DFT results

Calculations on SnZrPb$_{2}$O$_{6}$ (P4mm) (ε_[001] = -3.6%, uniaxial) with HSE06@PBE yield a calculated band gap of 3.44 eV.
With GW (G₀W₀@PBE), we obtain for ScLaMgO$_{4}$ (I4mm) a calculated direct gap E$_{g}$,dir of 4.589 eV.
Calculations on lithium selenogallate (LiGaSe$_{2}$) (P$\bar{6}$m2) with LDA yield a density of electronic states g(E) within roughly 0.2 eV on either side of the Fermi level of 0.476 states/eV per atom.
Calculations on Zn$_{5}$Hg$_{3}$S$_{8}$ (P3m1) with PBE yield a formation enthalpy of -0.51 eV/atom.
With PBEsol, we obtain for HgZn$_{2}$Te$_{3}$ (I$\bar{4}$m2) a ρ of 6.577 g cm⁻³, an average nearest-neighbour interatomic distance of 2.666 angstrom, an a-axis lattice constant of 4.387 angstrom, a unit-cell parameter c of 18.74 angstrom and a mean distance d$_{avg}$ of the 4 nearest atoms from the Zn site of 2.642 angstrom.
With MS2, we obtain for GaBN2 (R3m) (at 20 GPa) a volume per atom of 8.2 Å³ per atom.
Calculations on PbSiCl$_{6}$ (C2) (ε_[100] = +1.2%, uniaxial) with PBE+D3(BJ) yield a volume per atom of 28.2 Å³ per atom.
With PBEsol, we obtain for lithium hydride (LiH) (Fm$\bar{3}$m) (+2% (001) biaxial strain) a static dielectric constant κ of 15.4. When unstrained LiH (Fm-3m) is measured, the static permittivity is 12.9 (298 K, lithium-7 isotope).
Calculations on Hf$_{2}$SrBaO$_{6}$ (P4/mmm) (+2.25% shear, axes [001] and [110]) with HSE06@PBE yield a calculated band gap of 5.34 eV.
With LDA, we obtain for magnesia (MgO) (P6$_{3}$mc) a formation enthalpy of -2.92 eV/atom. Experimentally, MgO (Fm-3m) has a formation enthalpy of -601.6 kJ/mol, or -3.118 eV/atom (298 K, microcrystal).
With SevenNet-0 (machine-learned potential), we obtain for TaSi4C5 (R3m) a G$_{H}$ of 97.13 GPa, a Young's modulus (Voigt–Reuss–Hill average) of 251.2 GPa, an elastic tensor component C$_{11}$ of 349.4 GPa, an elastic tensor component C$_{12}$ of 127.6 GPa, an elastic tensor component C$_{13}$ of 119.5 GPa and an elastic tensor component C$_{33}$ of 392.0 GPa.
Calculations on Ge2SbAuTe5 (P3m1) (+2% biaxial strain in the (0001) plane, other dimensions held) with PBEsol yield a density of electronic states g(E) within roughly 0.2 eV on either side of the Fermi level of 0.661 states/eV per atom.
Calculations on cubic antiperovskite Na$_{3}$OCl (-2% (111) biaxial strain) with HSE06@PBE yield a calculated direct gap E$_{g}$,dir of 3.729 eV.
With MEAM (force field), we obtain for PdCo$_{3}$ (Imm2) (ε_[100] = -3%, uniaxial) a volume per atom of 12.2 Å³ per atom.
With PET-OMat-S (machine-learned potential), we obtain for alpha-cristobalite germanium oxide (P4$_{1}$2$_{1}$2) (-1.2% (001) biaxial strain) a lowest zone-center optical phonon frequency (negative if imaginary) of 52.66 cm-1.
Calculations on a sheet of HfNBr with SCAN yield an ionization potential of 6.57 eV.
With PBE, we obtain for Al$_{2}$BaSi$_{2}$ (Pnma) (-2.25% (001) biaxial strain) a density of electronic states g(E) within roughly 0.4 eV on either side of the Fermi level of 0.142 states/eV per atom.
Calculations on orthorhombic lanthanum titanium trioxide (Pnma) with r²SCAN (remark: doubtful: a missing or small moment may come from starting with too little spin, or none) yield a density of electronic states g(E) within roughly 0.4 eV on either side of the Fermi level of 0.456 states/eV per atom.
With WC, we obtain for TaSbO$_{5}$ (I4mm) a volume per atom of 18.8 Å³ per atom.
Calculations on HgCdTe$_{2}$ (P$\bar{6}$m2) (under 2 GPa pressure) with PBE (remark: doubtful) yield an a-axis lattice constant of 4.901 angstrom, a unit-cell parameter c of 6.438 angstrom, an average nearest-neighbour interatomic distance of 2.829 angstrom, a minimum first-shell coordination distance d$_{min}$ of Te of 2.829 angstrom and a longest Te bond length in the first coordination shell of 2.829 angstrom.
Calculations on SnGe (Imm2) (+3.6% uniaxial strain along [010], other dimensions held) with PET-OMAD-S (machine-learned potential) yield a strain energy of 9.116 meV atom⁻¹ and a longitudinal stress in uniaxial tension (+) or compression (−) of 2.717 GPa.
With LDA, we obtain for In$_{2}$CuGeO$_{6}$ (P$\bar{6}$m2) (+1.5% (11$\bar{2}$0) biaxial strain) a lattice strain perpendicular to the (11$\bar{2}$0) planes of -1.995 %.
With PBE, we obtain for AlTlPAs (P3m1) a lowest zone-center optical phonon frequency (negative if imaginary) of 51.73 cm-1.
With LDA, we obtain for Cu$_{2}$CaSi$_{2}$ (I4/mmm) (under 8 GPa pressure) a lowest zone-center optical phonon frequency (negative if imaginary) of 119.6 cm-1.
With PBEsol+D3(BJ), we obtain for AlGa$_{3}$P$_{2}$As$_{2}$ (Amm2) (ε_[010] = -1.2%, uniaxial) a calculated direct gap E$_{g}$,dir of 0.981 eV.
With SCAN, we obtain for Al$_{5}$Cu$_{2}$Ni$_{3}$ (P4/mmm) (ε_[110] = -1.5%, uniaxial) a calculated band gap of 0.00 eV.
Calculations on SnAuMgAg (F$\bar{4}$3m) (with the lattice vectors of LiMgAuSn) with LDA (VWN) yield a calculated band gap of 0.00 eV.
With PBE, we obtain for CrAl3O6 (R3) (at 3 GPa) a volume change of -1.293 %.
Calculations on Zn$_{3}$SnTe$_{4}$ (P4/mmm) with LAK (remark: doubtful: it includes the strain energy of another functional's geometry) yield a formation enthalpy of -0.12 eV/atom.
With PBE, we obtain for diantimony trioxide (Sb$_{2}$O$_{3}$) (P$\bar{3}$m1) a calculated direct gap E$_{g}$,dir of 0.771 eV. In experiments on Sb2O3 (orthorhombic, Pccn), the optical gap is 3.3 eV.
Calculations on a sheet of WSSe (under an in-plane biaxial strain of -0.75%) with PBE (remark: doubtful) yield an EA of 3.98 eV.
Calculations on Al$_{3}$Ga$_{3}$As$_{5}$Sb (P3m1) (+1% (0001) biaxial strain) with PBEsol yield an a-axis lattice constant of 4.104 angstrom, a unit-cell parameter c of 19.80 angstrom, a ρ of 4.521 g cm⁻³, an average nearest-neighbour interatomic distance of 2.470 angstrom, a minimum first-shell coordination distance d$_{min}$ of Al of 2.461 angstrom and a longest Al bond length in the first coordination shell of 2.493 angstrom.